Calculated properties

| Compound | Symmetry | Method | Result |
|---|---|---|---|
| Ni₂Co₃RuSi₄ | P2/m | PBEsol | density of states within about 0.4 eV of the Fermi energy 0.670 states/eV per atom |
| InBi (indium bismuthide) | Fm3̄m | HSEsol | calculated band-gap energy 0.00 eV |